Task: estimate the DFT-r2SCAN result for orthorhombic Sc4SbS2 (Cmcm, No. 63).
Answer: cell volume per atom 20.4 Å^3/atom

Q: What does DFT-r2SCAN give for tetragonal ordered Ge0.8Si0.2 (P41212, No. 92)?
A: The crystallographic density D_x is 4.68 g/cm³, the E_hull (compound itself excluded from the hull) is 54 meV atom⁻¹ and the crystal binding energy relative to isolated atoms is 3.98 eV per atom.

Q: What does DFT-r2SCAN give for Ti2NbB6 (R-3m)?
A: The r2SCAN resistivity of a square wire of width 8 nm at room temperature, including any spin-orbit correction is 17.7 micro-ohm cm, the Drude relaxation time at room temperature (r2SCAN, with any spin-orbit correction) is 22.5 fs, the ρ_ph(77 K) from Ziman's resistivity formula is 0.21 micro-ohm cm, the Drude plasma energy at the r2SCAN level, with any correction for the spin-orbit interaction is 6.14 eV, the d ln ρ_e-ph/dT at room temperature (r2SCAN, SOC-corrected where applicable) is 0.521 % per K and the r2SCAN electrical resistivity anisotropy ratio (max/min, including any SOC correction) is 1.05.

Q: What does the Boltzmann equation for a metal (r2SCAN, scaled by Ziman's formula, with PBEsol's spin-orbit correction) give for rhombohedral HfScN2 (R-3m, No. 166) (spin-orbit: if heavy)?
A: The ρ_ph(77 K) from Ziman's resistivity formula is 0.76 micro-ohm cm.